DFT results

r2SCAN gives In₀.₆₅Sn₀.₂₄Zn₀.₁₁O₁.₅₇ glass (remark: a learned potential made the glass) a static relative permittivity ε_r of 16.9. r2SCAN predicts that non-crystalline Fe₀.₅₅Zr₀.₂B₀.₂₅ (remark: a learned potential made the glass) has a mass density of 6.985 g/cm3, a mean coordination of 11.6, a mean nearest-neighbour bond distance of 2.569 Å and a formation energy E_f of -0.0920 eV/atom. r2SCAN with HSE06's shift gives Al₀.₅₂La₀.₃₆Zr₀.₁₂O₁.₅₆ glass (remark: a learned potential made the glass) a theoretical Tauc gap of 5.70 eV and a refractive index at a wavelength of 633 nm of 1.886. r2SCAN with HSE06's shift gives Zr₀.₇₃Y₀.₂₇O₁.₈₆₅ glass (remark: a learned potential made the glass) a theoretical Tauc gap of 5.06 eV and a refractive index at a wavelength of 633 nm of 2.133. r2SCAN with HSE06's shift predicts that Sn₀.₁₃Se₀.₈₇ glass (remark: a learned potential made the glass) has a refractive index at a wavelength of 1550 nm of 2.703. r2SCAN with HSE06's shift gives Ta₀.₄₂Ti₀.₂₇Zr₀.₂₁Hf₀.₁O₂.₂₁ glass (remark: a learned potential made the glass) a theoretical Tauc gap of 4.41 eV and a refractive index at a wavelength of 633 nm of 2.202. r2SCAN+rVV10 predicts that amorphous C33H27Si27N13 at 2.168 g/cm³ (remark: a learned potential made the glass) has a Young's modulus of elasticity of 126 GPa, a mean coordination of 3.58, a mean nearest-neighbour bond distance of 1.803 Å, a formation energy E_f of -0.0858 eV/atom and a calculated pressure of -0.89 GPa. r2SCAN+rVV10 predicts that amorphous As24Te76 (remark: a learned potential made the glass) has a Young's modulus of elasticity of 17.8 GPa, a mean coordination of 2.40, a mean nearest-neighbour bond distance of 2.736 Å and a formation energy E_f of 0.122 eV/atom. r2SCAN+rVV10 predicts that In₀.₀₅Sb₀.₂Se₀.₇₅ glass (remark: a learned potential made the glass) has a mass density of 4.963 g/cm3, a Young's modulus of elasticity of 18.1 GPa, a mean nearest-neighbour bond distance of 2.591 Å and a formation energy E_f of -0.121 eV/atom. r2SCAN with HSE06's shift predicts that Sn₀.₇₉Ga₀.₂₁O₁.₈₉₅ glass (remark: a learned potential made the glass) has a theoretical Tauc gap of 2.21 eV and a refractive index at a wavelength of 633 nm of 2.066. r2SCAN with HSE06's shift gives amorphous Hf54Si31La15 oxide (remark: a learned potential made the glass) a theoretical Tauc gap of 5.81 eV and a refractive index at a wavelength of 633 nm of 1.904. r2SCAN predicts that non-crystalline Co₀.₅₃Fe₀.₃₆Nb₀.₁₁ (remark: a learned potential made the glass) has a mass density of 8.445 g/cm3, a mean coordination of 12.7, a mean nearest-neighbour bond distance of 2.598 Å and a formation energy E_f of 0.0690 eV/atom. r2SCAN gives amorphous Al69Ti16Hf15 oxide (remark: a learned potential made the glass) a static relative permittivity ε_r of 12.6. r2SCAN with HSE06's shift predicts that Ga₀.₁₂As₀.₃₃Se₀.₅₅ glass (remark: a learned potential made the glass) has a refractive index at a wavelength of 1550 nm of 2.877. r2SCAN predicts that Si₀.₈Ca₀.₁₃B₀.₀₇O₁.₈₃₅ glass (remark: a learned potential made the glass) has a static relative permittivity ε_r of 4.80. r2SCAN gives amorphous Si64Al28Ba8 oxynitride with 35% N (remark: a learned potential made the glass) a static relative permittivity ε_r of 7.61. r2SCAN gives amorphous Ti57Hf26Ta17 oxide (remark: a learned potential made the glass) a static relative permittivity ε_r of 25.4. r2SCAN with HSE06's shift predicts that amorphous Si77Ca23 oxynitride with 75% N (remark: a learned potential made the glass) has a theoretical Tauc gap of 4.75 eV and a refractive index at a wavelength of 633 nm of 1.945. r2SCAN with HSE06's shift predicts that Zr₀.₅₅Ti₀.₂₅Hf₀.₂O₂ glass (remark: a learned potential made the glass) has a theoretical Tauc gap of 4.37 eV and a refractive index at a wavelength of 633 nm of 2.230. r2SCAN+rVV10 predicts that B₀.₃₈Zn₀.₂₉Al₀.₂₄Zr₀.₀₉O₁.₄ glass (remark: a learned potential made the glass) has a mass density of 3.674 g/cm3, a Young's modulus of elasticity of 87.8 GPa, an average number of nearest neighbors per cation of 4.16, a mean nearest-neighbour bond distance of 1.790 Å and a formation energy E_f of -2.59 eV/atom. r2SCAN gives Si₀.₀₉As₀.₂₁Sb₀.₄Se₀.₃ glass (remark: a learned potential made the glass) a static relative permittivity ε_r of 21.7. r2SCAN gives amorphous Sn51Al38In11 oxide (remark: a learned potential made the glass) a static relative permittivity ε_r of 12.9. r2SCAN with HSE06's shift predicts that As₀.₂₄Sb₀.₁₆Te₀.₃₆Se₀.₂₄ glass (remark: a learned potential made the glass; this method failed a lab check: Tauc gap, between like materials) has a theoretical Tauc gap of 0.881 eV. r2SCAN gives Ca₀.₄Al₀.₃₃Si₀.₂₇O₁.₄₃₅ glass (remark: a learned potential made the glass) a static relative permittivity ε_r of 9.84.